Computed values

Formula	Symmetry	System	Theory	Remark	Formation energy [eV]
Al₆Ga₂As₅Sb₃	Cm, no. 8	neutral Sb-on-As antisite (Sb_As) (site 4 of 5), 48-atom simulation cell, with respect to the elemental phases	vdW-DF3-opt1	doubtful: it includes the strain energy of another functional's geometry	0.56
ZrSc₆Se₈	I4/mmm, no. 139	neutral Zr interstitial (Zrᵢ), 30-atom simulation cell, with respect to the elemental phases	hybrid DFT (HSE06)	doubtful: it includes the strain energy of another functional's geometry	0.46
Co₃Fe	R3̄m, no. 166	neutral Co vacancy (V_Co) (next to 12 Co), supercell of 36 atoms, under iron-rich conditions	DFT (PBEsol)	-	2.18
RbK2Cu3As2	R-3m	neutral K vacancy, 32-atom cell, from the pure elements	r²SCAN+rVV10	-	2.00
AgCu7	P2/m	neutral Cu vacancy (site 1 of 5), 32-atom cell, Cu-rich	DFT (r2SCAN)	-	1.22
ScGe₂TaO₈	I4̄m2, no. 119	neutral H interstitial (Hᵢ), 24-atom simulation cell, with respect to the elemental phases	hybrid DFT (HSE06)	doubtful: it includes the strain energy of another functional's geometry	1.76
MnO₂ (manganese dioxide)	Pnnm, no. 58	neutral O interstitial (Oᵢ), supercell of 24 atoms, under oxygen-rich conditions	DFT (PBEsol)	-	3.12
CsKMg2Sb2	P4mm	neutral Sb vacancy (site 2 of 2), 24-atom cell, from the pure elements	hybrid DFT (HSE06)	doubtful: it includes the strain energy of another functional's geometry	3.52
IrSrGe₃	I4mm, no. 107	neutral Sr vacancy (V_Sr), 25-atom simulation cell, with respect to the elemental phases	hybrid DFT (HSE06)	doubtful: it includes the strain energy of another functional's geometry	3.98
Zn₂PBr	I4̄2d, no. 122	neutral H interstitial (Hᵢ), 32-atom simulation cell, with respect to the elemental phases	DFT (LDA)	doubtful: it includes the strain energy of another functional's geometry	1.45
Sc₆Si₂Te₃Se	P1̄, no. 2	neutral Se-on-Te antisite (Se_Te) (site 1 of 2), 36-atom simulation cell, with respect to the elemental phases	DFT (PBEsol)	-	-0.84
Sc₂Te₃ (scandium(III) telluride)	P1̄, no. 2	neutral Sc vacancy (V_Sc) (site 1 of 2), supercell of 30 atoms, under tellurium-rich conditions	PET-OMat-S (machine-learned potential)	-	0.95